Computed values

| compound | space group | system | theory | defect formation energy [eV] |
|---|---|---|---|---|
| Cu₁₁Ga₃ | Pm, #6 | neutral vacant copper site (Va_{Cu}) (site 3 of 6), Ga-rich limit, 28-atom supercell | SevenNet-l3i5 (machine-learned potential) | 0.6 |